First-principles data

hexagonal BN(0001)/In2Si2O7(110) stack / r2SCAN+rVV10 / work of interfacial separation: 0.348 J/m² / shortest film–substrate distance: 2.74 Å / interfacial dipole shift: -0.354 eV
RuAl2(111)/CdTe(110) stack / r2SCAN+rVV10 with HSE06 band edges / valence band offset of RuAl2 with respect to CdTe: 1.41 eV / conduction band offset of RuAl2 with respect to CdTe: 0.713 eV
GaAs0.625Sb0.375/Al0.25Ga0.75As on GaP0.625Sb0.375(001) / HSE06+SOC / conduction band offset of Al0.25Ga0.75As with respect to GaAs0.625Sb0.375: 0.0672 eV / valence band offset of GaAs0.625Sb0.375 with respect to Al0.25Ga0.75As: 0.636 eV / calculated band gap E_g of GaAs0.625Sb0.375: 0.841 eV / calculated band gap E_g of Al0.25Ga0.75As: 1.54 eV
MgTi4N5 [I4/m] / r²SCAN / density ρ: 5.00 g/cc / formation energy with respect to competing phases: -2 meV atom⁻¹ / cohesive energy of the solid: 6.25 eV/atom / Fermi-level density of states: 0.26 per eV per atom